{"compound": "Pa5PuN6", "space_group": "C2/m", "method": "r2SCAN", "formation energy [eV/atom]": -1.76}